Computed values

MgZnTe2 in Pmn21 by HSE => ion-clamped dielectric constant 6.06, refractive index 2.46, double refraction 0.025, electronic zero-frequency reflectivity R(0) 0.178, electronic polarisability 18.4 Å³ per formula unit
Y2Si2O7 in P21/m by HSE => ion-clamped dielectric constant 2.98, refractive index 1.73, double refraction 0.013, electronic zero-frequency reflectivity R(0) 0.071, electronic polarisability 13.4 Å³ per formula unit; vs observed: Y2Si2O7 (phase not stated): refractive index = 1.738 (at 589 nm, middle principal value)
InAlF4 in C2/c, no. 15 by r²SCAN (remark: has imaginary modes) => ion-clamped dielectric constant 3.30, refractive index 1.82, double refraction 0.298, electronic zero-frequency reflectivity R(0) 0.084, electronic polarisability 8.33 Å³ per formula unit, ωLO,max 757 cm^-1
BaMgAsF in P4/nmm by HSE => ion-clamped dielectric constant 5.48, refractive index 2.34, double refraction 0.363, electronic zero-frequency reflectivity R(0) 0.161, electronic polarisability 13.3 Å³ per formula unit
CuGaO2 in Pna21, no. 33 by HSE => ion-clamped dielectric constant 4.12, refractive index 2.03, double refraction 0.067, electronic zero-frequency reflectivity R(0) 0.116, electronic polarisability 5.80 Å³ per formula unit
NaZn2(HPO4)(PO4) in P-1, no. 2 by r²SCAN => ion-clamped dielectric constant 2.45, lattice contribution to the permittivity ε_latt 3.23, refractive index 1.56, double refraction 0.035, electronic zero-frequency reflectivity R(0) 0.048, electronic polarisability 13.9 Å³ per formula unit
YSc(AsO4)2 in I-4m2 by HSE => ion-clamped dielectric constant 3.40, refractive index 1.84, double refraction 0.130, electronic zero-frequency reflectivity R(0) 0.088, electronic polarisability 15.7 Å³ per formula unit
NaErO2 in R-3m by HSE => ion-clamped dielectric constant 3.21, refractive index 1.79, double refraction 0.176, electronic zero-frequency reflectivity R(0) 0.080, electronic polarisability 5.41 Å³ per formula unit
ZnGa2Te3Se in P1, no. 1 by HSE => ion-clamped dielectric constant 8.09, refractive index 2.84, double refraction 0.087, electronic zero-frequency reflectivity R(0) 0.230, electronic polarisability 33.5 Å³ per formula unit
Sc2Zr8O19 in P-4m2 by HSE => ion-clamped dielectric constant 4.65, refractive index 2.16, double refraction 0.082, electronic zero-frequency reflectivity R(0) 0.134, electronic polarisability 43.2 Å³ per formula unit
Yb2Ge2O7 in Fd-3m, no. 227 by r2SCAN and HSE06 => ion-clamped dielectric constant 3.94, lattice contribution to the permittivity ε_latt 11.0, refractive index 1.98, double refraction 0.000, electronic zero-frequency reflectivity R(0) 0.109, electronic polarisability 14.0 Å³ per formula unit
perovskite BiInO3 in Pna21, no. 33 by r²SCAN => ion-clamped dielectric constant 5.44, lattice contribution to the permittivity ε_latt 39.2, refractive index 2.33, double refraction 0.092, electronic zero-frequency reflectivity R(0) 0.160, electronic polarisability 10.1 Å³ per formula unit
SrZrO3 in Pnma, no. 62 by r²SCAN => ion-clamped dielectric constant 4.25, lattice contribution to the permittivity ε_latt 31.3, refractive index 2.06, double refraction 0.009, electronic zero-frequency reflectivity R(0) 0.120, electronic polarisability 8.62 Å³ per formula unit
Sr2ScF7 in P21/c, no. 14 by HSE => ion-clamped dielectric constant 2.27, refractive index 1.51, double refraction 0.007, electronic zero-frequency reflectivity R(0) 0.041, electronic polarisability 9.67 Å³ per formula unit
melilite-type Gd2Be2GeO7 by r2SCAN and HSE06 => ion-clamped dielectric constant 3.49, lattice contribution to the permittivity ε_latt 8.74, refractive index 1.87, double refraction 0.042, electronic zero-frequency reflectivity R(0) 0.092, electronic polarisability 14.6 Å³ per formula unit
ZnSiF6 in R-3, no. 148 by r²SCAN => ion-clamped dielectric constant 2.09, lattice contribution to the permittivity ε_latt 3.51, refractive index 1.45, double refraction 0.006, electronic zero-frequency reflectivity R(0) 0.033, electronic polarisability 5.63 Å³ per formula unit
Sr2InTaO6 in P21/c by HSE => ion-clamped dielectric constant 3.93, refractive index 1.98, double refraction 0.008, electronic zero-frequency reflectivity R(0) 0.108, electronic polarisability 15.8 Å³ per formula unit
BaSr2Bi2 in P-3m1, no. 164 by HSE => ion-clamped dielectric constant 7.87, refractive index 2.81, double refraction 0.118, electronic zero-frequency reflectivity R(0) 0.225, electronic polarisability 36.4 Å³ per formula unit
LaInOSe2 in Aem2, no. 39 by HSE => ion-clamped dielectric constant 6.93, refractive index 2.63, double refraction 0.066, electronic zero-frequency reflectivity R(0) 0.202, electronic polarisability 18.4 Å³ per formula unit
SrGeV2O8 in C2/c, no. 15 by r²SCAN => ion-clamped dielectric constant 3.61, lattice contribution to the permittivity ε_latt 5.77, refractive index 1.90, double refraction 0.091, electronic zero-frequency reflectivity R(0) 0.096, electronic polarisability 18.3 Å³ per formula unit
Cu2CdGeS4 in I-42m by HSE => ion-clamped dielectric constant 6.74, refractive index 2.60, double refraction 0.059, electronic zero-frequency reflectivity R(0) 0.197, electronic polarisability 24.8 Å³ per formula unit
BiGa2BO6 in C2/c by HSE => ion-clamped dielectric constant 3.89, refractive index 1.97, double refraction 0.089, electronic zero-frequency reflectivity R(0) 0.107, electronic polarisability 14.1 Å³ per formula unit
Mg3TeO6 in R3, no. 146 by HSE => ion-clamped dielectric constant 3.15, refractive index 1.78, double refraction 0.010, electronic zero-frequency reflectivity R(0) 0.078, electronic polarisability 10.6 Å³ per formula unit
GaCrAsO6 in P42nm, no. 102 by HSE => ion-clamped dielectric constant 5.46, refractive index 2.34, double refraction 0.066, electronic zero-frequency reflectivity R(0) 0.161, electronic polarisability 12.1 Å³ per formula unit
tetragonal CsAgCl2 by HSE => ion-clamped dielectric constant 2.96, refractive index 1.72, double refraction 0.020, electronic zero-frequency reflectivity R(0) 0.070, electronic polarisability 11.5 Å³ per formula unit
alluaudite-type NaCo3(HPO4)2(PO4) by HSE => ion-clamped dielectric constant 2.90, refractive index 1.70, double refraction 0.041, electronic zero-frequency reflectivity R(0) 0.068, electronic polarisability 19.9 Å³ per formula unit
Cs3Mo2Br9 in P63/mmc by r2SCAN+U+rVV10 and HSE06 => ion-clamped dielectric constant 3.44, lattice contribution to the permittivity ε_latt 2.26, refractive index 1.85, double refraction 0.074, electronic zero-frequency reflectivity R(0) 0.090, electronic polarisability 50.2 Å³ per formula unit
Tl2Zr3OF12 in R-3m by r²SCAN => ion-clamped dielectric constant 2.96, lattice contribution to the permittivity ε_latt 12.6, refractive index 1.72, double refraction 0.003, electronic zero-frequency reflectivity R(0) 0.070, electronic polarisability 24.3 Å³ per formula unit
Bi2(SO4)(TeO3)2 in C2/c, no. 15 by r²SCAN => ion-clamped dielectric constant 4.20, lattice contribution to the permittivity ε_latt 13.2, refractive index 2.05, double refraction 0.165, electronic zero-frequency reflectivity R(0) 0.118, electronic polarisability 27.6 Å³ per formula unit
Ga2TeS2 in I41md, no. 109 by r2SCAN and r2SCAN+rVV10 => ion-clamped dielectric constant 6.02, lattice contribution to the permittivity ε_latt 2.54, refractive index 2.45, double refraction 0.076, electronic zero-frequency reflectivity R(0) 0.177, electronic polarisability 18.9 Å³ per formula unit
BaV8O16 in P-1 by HSE => ion-clamped dielectric constant 5.75, refractive index 2.40, double refraction 0.184, electronic zero-frequency reflectivity R(0) 0.169, electronic polarisability 42.6 Å³ per formula unit
CdC2H3PO3·H2O in Pmn21, no. 31 by r2SCAN and r2SCAN+rVV10 => ion-clamped dielectric constant 2.80, lattice contribution to the permittivity ε_latt 3.57, refractive index 1.67, double refraction 0.102, electronic zero-frequency reflectivity R(0) 0.064, electronic polarisability 11.6 Å³ per formula unit